Calculated properties

Within transition-state theory on optB88-vdW//r2SCAN+rVV10 (no better than guessing on published processes), the initial uptake of MoCl5 with no inhibitor on bare Mo(110) versus amorphous SiO2 with 4.1 Si-CH3 per nm² (precursor gas at 10 Pa) (remark: r2SCAN+rVV10 missed its lab check on sticking probabilities; first steps on ideal surfaces, not a film's selectivity; one patch of a glass that a learned potential made; the limits are for a further step that takes 1 s or no time; the slab may have a lower form; this approach missed its lab check on selectivity; uptake on Mo(110) may be too high) is found to have a lower limit of log10 of the uptake rate on Mo(110) over that on methylated SiO2 (250 °C) of 17.0, a lower limit of log10 of the uptake rate on Mo(110) over that on methylated SiO2 (400 °C) of 14.4, a lower limit of log10 of the uptake rate on Mo(110) over that on methylated SiO2 (550 °C) of 12.6, a upper limit of log10 of the uptake rate on Mo(110) over that on methylated SiO2 (250 °C) of 20.6, a upper limit of log10 of the uptake rate on Mo(110) over that on methylated SiO2 (400 °C) of 17.2 and a upper limit of log10 of the uptake rate on Mo(110) over that on methylated SiO2 (550 °C) of 15.0.